Relaxed structures from a DFT study of interstitial Li at the threading mixed (a+c) dislocation in AlN (P63mc)

They can include metastable forms and reference structures, such as a clean host or a free molecule. Learned potentials proposed many of the starting structures, and made any amorphous part.

The defect in the dipole's cell (Al336LiN336, charge +1), relaxed in r2SCAN:
673
Lattice="18.421 -18.8895 1.8583 18.7425 18.8895 -2.6399 0 0 9.9566" pbc="T T T"
N 13.562 11.781 -1.681
N 16.719 11.739 -1.456
N 22.897 11.658 -1.548
Al 27.48 7.245 -1.415
N 19.838 11.697 -1.42
Al 25.936 9.862 -1.275
N 21.567 14.377 -1.275
N 15.341 14.491 -1.302
N 18.487 14.418 -1.227
Al 24.432 7.212 -1.084
Al 13.504 9.928 -1.131
Al 26.064 4.582 -1.046
Al 15.114 7.199 -0.993
Al 22.877 9.874 -1.002
Al 24.464 12.526 -1.022
N 20.396 17.1 -0.963
Al 18.262 7.21 -0.882
Al 21.368 7.201 -0.912
Al 16.663 9.911 -0.93
Al 19.792 9.892 -0.888
Al 15.156 12.632 -0.893
N 17.313 17.154 -0.936
Al 16.835 4.514 -0.798
Al 19.958 4.517 -0.771
Al 23.034 4.521 -0.845
Al 18.314 12.594 -0.778
Al 21.414 12.57 -0.818
Al 24.848 1.85 -0.679
Al 27.891 2.025 -0.748
Al 34.511 0.99 -0.611
Al 31.444 1.214 -0.589
Al 18.68 1.819 -0.582
Al 21.768 1.819 -0.608
Al 16.989 15.333 -0.562
Al 20.089 15.286 -0.563
Al 29.575 -0.494 -0.533
Al 26.647 -0.802 -0.397
N 31.835 4.644 -0.323
Al 18.917 18.012 -0.254
Al 9.444 0.456 -0.072
Al 33.404 3.7 -0.085
N 7.096 4.416 -0.013
N 30.447 -4.307 0.089
Al 28.638 -3.469 0.086
Al 6.557 0.782 0.057
Al 3.503 0.871 0.069
Al 13.178 -3.681 0.228
N 28.973 4.641 0.332
N 8.835 7.1 0.304
Al 5.432 3.54 0.391
N 10.377 4.273 0.482
N 27.432 7.254 0.462
N 10.403 9.913 0.461
Al 30.362 -6.184 0.598
N 8.72 -4.664 0.628
Al 8.623 3.436 0.604
N 25.895 9.886 0.609
Al 11.767 -6.369 0.702
Al 7.194 6.208 0.702
N 11.966 7.121 0.659
N 7.173 -7.272 0.786
Al 30.53 3.864 0.756
N 26.051 4.558 0.834
N 24.413 7.212 0.802
N 13.523 9.948 0.785
Al 29.008 6.41 0.879
N 15.128 7.195 0.919
N 22.851 9.89 0.89
N 24.413 12.564 0.865
Al 10.255 -9.015 0.97
Al 10.274 -3.868 0.992
N 32.652 -1.599 0.958
N 13.679 4.415 0.965
N 23.043 4.508 1.047
Al 10.362 6.125 1.046
N 18.27 7.208 1.021
N 21.365 7.201 0.983
Al 27.468 9.014 1.033
N 16.669 9.922 0.976
N 19.782 9.904 1.011
N 15.163 12.662 1.01
N 27.942 1.945 1.127
N 16.855 4.496 1.11
N 19.974 4.505 1.129
N 18.293 12.617 1.123
N 21.377 12.598 1.078
Al 8.746 -6.41 1.197
N 5.825 -4.573 1.165
Al 32.27 -3.425 1.165
N 24.872 1.825 1.222
Al 11.933 8.972 1.206
N 29.556 -0.553 1.344
N 34.5 1.031 1.292
N 31.435 1.356 1.284
N 12.502 1.614 1.327
N 15.606 1.765 1.311
N 18.701 1.802 1.32
N 21.79 1.802 1.293
Al 25.978 6.348 1.304
N 20.031 15.322 1.335
N 16.929 15.354 1.334
Al 27.606 3.735 1.396
Al 13.556 6.259 1.422
Al 24.409 8.987 1.368
Al 13.513 11.782 1.389
N 7.796 -1.966 1.497
N 20.515 -0.906 1.524
N 23.592 -0.897 1.505
N 26.645 -0.829 1.489
Al 12.161 3.441 1.541
Al 22.926 6.306 1.542
Al 15.078 9.02 1.471
Al 22.916 11.653 1.541
N 4.73 -1.833 1.608
N 11.32 -1.33 1.629
N 14.35 -0.994 1.63
N 17.434 -0.917 1.563
Al 34.277 -0.801 1.648
Al 24.607 3.633 1.638
Al 16.715 6.313 1.601
Al 19.84 6.309 1.635
Al 18.227 9.008 1.589
Al 21.335 8.988 1.555
Al 16.705 11.715 1.616
N 18.862 18.049 1.642
N 22.321 -14.388 1.714
N 19.202 -14.341 1.731
Al 7.388 -3.747 1.726
N 19.233 -3.614 1.745
N 22.325 -3.617 1.719
Al 15.321 3.583 1.717
Al 21.546 3.611 1.749
Al 19.839 11.681 1.659
Al 15.282 14.446 1.715
N 25.442 -3.59 1.765
Al 31.312 -0.54 1.789
N 9.415 0.487 1.79
Al 18.45 3.613 1.774
N 33.378 3.782 1.783
Al 18.468 14.386 1.838
Al 21.557 14.355 1.807
N 16.139 -14.278 1.889
N 20.926 -11.689 1.871
N 24.076 -11.739 1.93
N 22.542 -9.023 1.929
N 20.931 -6.319 1.867
N 24.055 -6.324 1.903
N 16.169 -3.634 1.857
N 6.563 0.821 1.946
Al 23.368 0.919 1.932
Al 26.465 0.998 1.885
Al 29.566 1.338 1.923
Al 18.852 -17.976 1.962
N 17.827 -11.65 1.969
N 19.423 -8.995 1.953
N 17.836 -6.311 1.953
Al 4.403 -3.642 1.984
N 28.621 -3.487 1.982
Al 14.127 0.835 2.007
N 3.515 0.898 1.967
Al 17.195 0.898 1.987
Al 20.279 0.907 1.969
N 16.335 -8.985 2.123
N 25.688 -9.034 2.052
N 27.205 -6.281 2.072
N 13.15 -3.758 2.094
Al 33.039 1.999 2.067
Al 17.298 17.117 2.131
Al 20.376 17.073 2.111
Al 20.732 -15.295 2.219
N 14.756 -11.62 2.239
N 14.775 -6.342 2.177
Al 19.009 -1.802 2.201
Al 22.087 -1.799 2.172
Al 25.171 -1.763 2.177
Al 28.253 -1.634 2.162
Al 11.175 0.525 2.175
Al 17.662 -15.256 2.303
Al 15.943 -1.824 2.277
Al 9.489 -1.484 2.332
Al 6.349 -1.015 2.28
Al 3.252 -0.922 2.343
N 5.453 3.574 2.298
Al 22.47 -12.617 2.425
N 13.263 -8.975 2.44
Al 17.733 -4.507 2.445
Al 20.799 -4.508 2.366
Al 23.903 -4.5 2.379
Al 12.899 -1.967 2.39
Al 19.37 -12.581 2.451
Al 20.977 -9.904 2.508
Al 19.398 -7.201 2.517
Al 22.495 -7.215 2.486
N 30.398 -6.166 2.487
Al 27.046 -4.434 2.486
N 8.638 3.441 2.494
N 30.416 3.73 2.528
Al 16.313 -12.538 2.639
Al 17.895 -9.88 2.613
Al 24.097 -9.934 2.553
Al 25.631 -7.205 2.589
N 11.714 -6.342 2.58
Al 14.716 -4.551 2.646
N 7.222 6.226 2.611
N 11.719 -11.601 2.657
Al 16.34 -7.204 2.684
Al 8.196 1.597 2.651
Al 5.116 1.745 2.66
Al 2.035 1.803 2.668
Al 27.239 -9.95 2.751
N 10.146 -3.658 2.764
Al 31.968 4.629 2.8
N 28.951 6.384 2.755
Al 14.834 -9.858 2.87
N 10.204 -8.995 2.85
Al 28.778 -7.133 2.872
N 27.421 8.991 2.916
Al 13.283 -12.493 3.023
Al 13.295 -7.207 3.003
Al 30.353 -4.311 3.034
N 32.167 -3.465 3.034
N 10.418 6.129 2.968
N 8.689 -6.359 3.076
Al 11.704 -4.552 3.096
Al 7.101 4.377 3.05
N 11.969 8.969 3.122
N 25.929 6.315 3.19
Al 11.787 -9.852 3.258
N 27.521 3.664 3.26
N 13.583 6.248 3.333
N 24.372 8.97 3.256
N 13.529 11.828 3.304
Al 10.263 -7.245 3.444
N 12.142 3.453 3.433
Al 29.061 4.647 3.419
N 22.889 6.282 3.436
Al 8.805 7.088 3.366
N 15.091 9.03 3.381
N 22.899 11.657 3.43
N 34.226 -0.78 3.536
N 24.549 3.595 3.529
N 16.709 6.304 3.506
N 19.816 6.295 3.535
N 18.224 9.011 3.492
N 21.317 8.982 3.451
Al 10.368 9.91 3.526
N 16.717 11.739 3.526
N 7.285 -3.662 3.591
N 15.299 3.565 3.623
N 21.501 3.581 3.648
Al 10.42 4.299 3.566
Al 27.476 7.252 3.562
N 19.842 11.692 3.558
N 15.415 14.493 3.645
Al 8.839 -4.622 3.746
N 31.296 -0.566 3.653
N 18.416 3.59 3.677
Al 11.946 7.129 3.718
Al 25.934 9.864 3.703
N 18.525 14.407 3.742
N 21.58 14.375 3.701
N 23.325 0.886 3.835
N 26.431 0.968 3.789
N 29.533 1.279 3.808
Al 13.491 9.953 3.833
N 18.857 -17.949 3.861
Al 7.221 -7.254 3.884
N 4.331 -3.596 3.874
N 14.1 0.802 3.902
N 17.16 0.866 3.886
N 20.237 0.875 3.87
N 33.011 2.038 3.946
Al 26.06 4.583 3.927
Al 24.43 7.213 3.893
N 28.176 -1.682 4.035
Al 32.631 -1.686 4.01
Al 13.655 4.455 4.026
Al 15.109 7.206 3.982
Al 16.659 9.912 4.046
Al 22.876 9.874 3.976
Al 24.465 12.526 3.956
N 20.405 17.099 4.014
N 17.332 17.154 4.041
N 20.745 -15.27 4.121
N 18.966 -1.835 4.1
N 22.045 -1.831 4.073
N 25.127 -1.797 4.079
N 11.155 0.556 4.05
Al 23.031 4.522 4.133
Al 18.26 7.211 4.096
Al 21.367 7.201 4.066
Al 19.792 9.89 4.09
Al 15.152 12.642 4.068
N 17.663 -15.229 4.197
N 15.901 -1.862 4.173
N 9.431 -1.379 4.234
N 6.288 -0.96 4.182
N 3.192 -0.877 4.242
Al 27.912 2.019 4.227
Al 16.833 4.516 4.18
Al 19.956 4.518 4.207
Al 18.319 12.589 4.196
Al 21.417 12.569 4.159
N 19.367 -12.564 4.347
N 22.481 -12.597 4.327
Al 5.841 -4.595 4.263
N 17.687 -4.536 4.338
N 20.76 -4.533 4.265
N 23.859 -4.528 4.284
N 12.879 -2.022 4.269
Al 31.382 1.215 4.335
Al 24.842 1.858 4.305
N 20.97 -9.899 4.407
N 19.37 -7.212 4.413
N 22.481 -7.226 4.389
N 26.951 -4.495 4.381
Al 34.49 0.978 4.352
Al 12.503 1.679 4.398
Al 15.589 1.795 4.386
Al 18.677 1.82 4.396
Al 21.764 1.821 4.372
Al 17.073 15.331 4.41
Al 20.111 15.284 4.414
N 16.297 -12.515 4.524
N 17.873 -9.875 4.505
N 24.106 -9.931 4.46
N 25.629 -7.225 4.502
N 14.653 -4.587 4.529
Al 29.556 -0.556 4.464
N 8.143 1.661 4.542
Al 17.377 -17.038 4.589
N 16.297 -7.216 4.573
Al 7.745 -2.041 4.596
Al 17.416 -0.893 4.641
Al 20.489 -0.888 4.602
Al 23.56 -0.874 4.586
Al 26.615 -0.789 4.569
N 1.985 1.843 4.567
N 5.071 1.792 4.559
N 27.268 -9.958 4.668
Al 4.703 -1.865 4.685
Al 11.292 -1.208 4.724
Al 14.337 -0.95 4.706
N 31.917 4.724 4.659
Al 18.934 18.015 4.723
Al 19.245 -14.372 4.813
Al 22.345 -14.417 4.788
N 14.799 -9.858 4.755
N 28.801 -7.147 4.788
Al 19.215 -3.595 4.825
Al 22.288 -3.599 4.797
Al 25.365 -3.567 4.846
N 13.249 -12.491 4.899
Al 20.943 -11.7 4.95
N 13.237 -7.233 4.886
Al 20.92 -6.306 4.945
N 30.109 -4.307 4.858
Al 16.167 -3.606 4.942
Al 28.391 -3.477 4.934
Al 9.443 0.456 4.907
Al 33.418 3.7 4.889
Al 16.211 -14.309 4.981
Al 24.071 -11.751 5
Al 19.436 -8.991 5.034
Al 22.536 -9.021 5.004
Al 17.843 -6.295 5.037
Al 24.025 -6.311 4.974
N 11.619 -4.631 4.964
Al 6.556 0.781 5.035
Al 3.5 0.87 5.047
N 7.097 4.417 4.966
Al 17.869 -11.659 5.056
N 11.74 -9.871 5.138
Al 25.663 -9.036 5.12
Al 27.147 -6.261 5.148
Al 16.369 -8.975 5.211
Al 13.178 -3.679 5.206
Al 14.824 -11.621 5.327
N 10.205 -7.275 5.322
Al 14.798 -6.318 5.271
N 28.952 4.704 5.28
N 8.837 7.104 5.284
Al 5.433 3.54 5.369
N 27.424 7.274 5.443
N 10.41 9.927 5.444
Al 13.311 -8.978 5.534
Al 30.302 -6.08 5.508
N 10.377 4.274 5.46
N 8.722 -4.663 5.605
Al 8.623 3.436 5.582
Al 30.55 4.029 5.619
N 11.966 7.121 5.637
N 25.891 9.893 5.588
Al 11.767 -6.368 5.679
Al 7.196 6.21 5.681
Al 11.785 -11.613 5.754
N 7.173 -7.271 5.764
N 26.046 4.571 5.808
N 24.409 7.217 5.78
N 13.529 9.938 5.752
N 24.411 12.567 5.843
Al 10.254 -9.013 5.946
N 32.687 -1.541 5.945
N 13.679 4.414 5.943
Al 29.003 6.451 5.855
N 15.129 7.192 5.896
N 22.849 9.892 5.868
Al 10.275 -3.867 5.97
N 23.044 4.51 6.026
Al 10.363 6.126 6.024
N 18.27 7.207 5.999
N 21.364 7.201 5.962
Al 27.465 9.028 6.014
N 16.669 9.92 5.954
N 19.782 9.904 5.99
N 15.175 12.673 5.984
N 5.83 -4.573 6.142
N 28.02 1.98 6.12
N 16.855 4.495 6.088
N 19.975 4.505 6.107
N 18.297 12.62 6.1
N 21.377 12.599 6.055
Al 8.745 -6.409 6.175
Li 30.154 -2.779 6.191
N 31.428 1.357 6.244
N 24.89 1.835 6.204
Al 11.936 8.971 6.182
Al 32.656 -3.303 6.306
N 29.655 -0.879 6.271
N 34.518 1.042 6.259
N 12.502 1.614 6.306
N 15.607 1.765 6.29
N 18.703 1.802 6.298
N 21.795 1.804 6.272
Al 25.974 6.359 6.281
Al 24.407 8.991 6.346
N 20.04 15.323 6.314
N 16.961 15.358 6.309
Al 27.609 3.77 6.354
Al 13.556 6.257 6.4
Al 15.083 9.011 6.449
Al 13.549 11.742 6.361
N 17.325 -17.001 6.485
N 7.798 -1.966 6.475
N 17.434 -0.917 6.541
N 20.515 -0.905 6.503
N 23.59 -0.893 6.484
N 26.642 -0.797 6.463
Al 12.161 3.441 6.519
Al 22.925 6.308 6.521
Al 21.335 8.988 6.534
Al 22.916 11.654 6.52
N 4.734 -1.833 6.585
N 11.32 -1.33 6.607
N 14.35 -0.993 6.608
Al 34.319 -0.769 6.627
Al 24.61 3.639 6.618
Al 16.716 6.311 6.579
Al 19.84 6.309 6.613
Al 18.229 9.005 6.568
Al 16.715 11.708 6.593
Al 19.842 11.681 6.638
N 18.873 18.053 6.62
N 22.322 -14.388 6.692
N 19.204 -14.342 6.709
Al 7.391 -3.746 6.704
N 19.231 -3.613 6.724
N 22.318 -3.615 6.7
Al 15.321 3.583 6.695
Al 21.548 3.611 6.728
N 20.928 -11.689 6.85
N 20.931 -6.318 6.846
N 16.169 -3.632 6.835
N 25.42 -3.584 6.753
N 28.455 -3.422 6.833
Al 31.296 -0.457 6.781
N 9.415 0.488 6.769
Al 18.45 3.613 6.752
N 33.377 3.767 6.762
Al 15.385 14.415 6.772
Al 18.491 14.383 6.831
Al 21.563 14.355 6.789
Al 18.844 -17.979 6.936
N 16.152 -14.276 6.866
N 24.077 -11.737 6.909
N 17.833 -11.647 6.947
N 19.426 -8.994 6.931
N 22.544 -9.023 6.908
N 17.838 -6.308 6.931
N 24.053 -6.322 6.881
N 6.564 0.821 6.924
N 3.518 0.899 6.945
Al 20.283 0.907 6.947
Al 23.381 0.924 6.909
Al 26.512 1.025 6.852
N 25.69 -9.03 7.032
Al 4.41 -3.642 6.962
Al 14.128 0.836 6.985
Al 17.197 0.899 6.965
Al 29.735 1.848 7.041
Al 33.055 1.986 7.026
N 16.343 -8.976 7.101
N 27.203 -6.263 7.062
N 13.151 -3.756 7.073
Al 17.317 17.124 7.122
Al 20.384 17.074 7.093
Al 20.733 -15.296 7.197
N 14.778 -11.594 7.213
N 14.777 -6.339 7.155
Al 19.01 -1.801 7.18
Al 22.088 -1.797 7.151
Al 25.174 -1.751 7.151
Al 28.21 -1.624 7.153
Al 11.175 0.525 7.153
Al 17.665 -15.259 7.279
Al 20.797 -4.507 7.346
Al 15.944 -1.823 7.255
Al 9.49 -1.485 7.311
Al 6.352 -1.014 7.258
Al 3.258 -0.921 7.321
N 5.454 3.575 7.276
Al 19.372 -12.581 7.429
Al 22.472 -12.617 7.404
N 13.269 -8.968 7.418
Al 17.732 -4.505 7.424
Al 23.9 -4.498 7.363
Al 12.899 -1.966 7.369
N 30.382 3.682 7.387
Al 20.979 -9.904 7.486
Al 24.099 -9.932 7.531
Al 19.399 -7.2 7.495
Al 22.496 -7.214 7.464
N 30.444 -6.132 7.467
Al 27.058 -4.412 7.492
N 8.638 3.442 7.473
Al 16.319 -12.535 7.614
N 11.73 -11.584 7.637
Al 17.898 -9.879 7.591
Al 25.633 -7.2 7.568
N 11.715 -6.339 7.558
Al 14.716 -4.549 7.624
Al 8.197 1.598 7.629
Al 5.118 1.746 7.638
Al 2.039 1.804 7.646
N 7.223 6.228 7.59
Al 27.243 -9.944 7.729
Al 16.343 -7.199 7.663
N 10.145 -3.656 7.741
N 28.959 6.362 7.737
Al 14.844 -9.843 7.849
N 10.204 -8.989 7.828
Al 28.793 -7.112 7.839
Al 31.957 4.58 7.773
N 10.419 6.129 7.946
N 27.424 8.986 7.896
Al 13.314 -12.442 8.007
Al 13.296 -7.201 7.981
Al 7.101 4.378 8.028
N 8.688 -6.356 8.054
Al 11.704 -4.549 8.074
N 32.289 -3.432 8.078
N 11.976 8.964 8.099
Al 11.789 -9.837 8.234
Al 30.703 -4.457 8.248
N 27.53 3.67 8.229
N 25.93 6.313 8.168
N 24.373 8.969 8.235
N 13.585 6.246 8.311
Al 8.806 7.089 8.343
Al 10.263 -7.24 8.422
N 12.142 3.452 8.411
Al 29.073 4.636 8.43
N 22.89 6.282 8.415
N 15.1 9.018 8.36
N 21.317 8.983 8.429
N 34.256 -0.759 8.515
N 24.555 3.593 8.509
Al 10.42 4.298 8.544
N 16.713 6.301 8.484
N 19.818 6.294 8.513
N 18.226 9.01 8.47
Al 10.376 9.907 8.502
N 7.286 -3.66 8.57
N 31.312 -0.534 8.648
N 15.3 3.563 8.602
N 21.504 3.58 8.627
Al 8.84 -4.62 8.724
N 18.418 3.589 8.656
Al 11.948 7.125 8.698
N 18.863 -17.947 8.838
N 20.241 0.874 8.848
N 23.332 0.882 8.811
N 26.445 0.957 8.757
N 29.583 1.367 8.833
Al 7.22 -7.249 8.863
N 4.333 -3.595 8.853
N 14.101 0.801 8.881
N 17.162 0.865 8.864
N 33.032 2.038 8.911
Al 32.674 -1.617 9.031
N 11.156 0.555 9.028
Al 13.655 4.454 9.005
N 20.746 -15.269 9.099
N 18.972 -1.836 9.079
N 22.058 -1.831 9.052
N 25.158 -1.796 9.055
N 28.253 -1.686 9.057
N 17.664 -15.226 9.175
Al 5.842 -4.594 9.242
N 20.774 -4.531 9.246
N 12.88 -2.023 9.247
N 15.903 -1.863 9.151
N 9.432 -1.38 9.213
N 6.29 -0.959 9.161
N 3.196 -0.875 9.22
N 19.366 -12.562 9.326
N 22.482 -12.594 9.306
N 17.691 -4.537 9.317
N 23.904 -4.521 9.27
N 20.971 -9.897 9.386
N 24.111 -9.925 9.439
N 19.373 -7.211 9.391
N 22.49 -7.221 9.368
N 27.111 -4.448 9.418
Al 12.504 1.679 9.376
Al 15.59 1.793 9.364
N 16.291 -12.52 9.502
N 17.872 -9.876 9.483
N 25.65 -7.21 9.48
N 14.654 -4.588 9.508
N 8.144 1.661 9.52
N 1.989 1.845 9.545
N 5.073 1.792 9.537
Al 17.388 -17.032 9.567
N 27.273 -9.953 9.645
N 16.296 -7.22 9.552
Al 7.746 -2.04 9.575
Al 17.419 -0.894 9.619
Al 20.497 -0.889 9.58
Al 23.578 -0.878 9.563
N 14.793 -9.871 9.737
Al 4.706 -1.864 9.665
Al 11.293 -1.209 9.703
Al 14.338 -0.951 9.685
Al 19.245 -14.37 9.792
Al 22.346 -14.415 9.767
N 28.84 -7.134 9.756
Al 19.222 -3.597 9.803
Al 22.31 -3.599 9.774
Al 25.436 -3.563 9.82
N 13.235 -12.527 9.886
Al 20.943 -11.699 9.928
N 13.237 -7.237 9.865
Al 20.924 -6.306 9.923
N 11.619 -4.632 9.942
Al 16.169 -3.607 9.921
Al 16.207 -14.314 9.959
Al 17.865 -11.661 10.033
Al 24.072 -11.748 9.978
Al 19.435 -8.991 10.013
Al 22.538 -9.018 9.982
Al 17.843 -6.297 10.016
Al 24.038 -6.308 9.955
N 11.739 -9.879 10.115
Al 25.669 -9.029 10.099
Al 27.182 -6.255 10.124
Al 16.365 -8.981 10.191
Al 14.816 -11.638 10.314
N 10.205 -7.277 10.301
Al 14.797 -6.32 10.25
Al 13.309 -8.982 10.514
Al 11.784 -11.619 10.738
N 17.335 -16.996 11.464
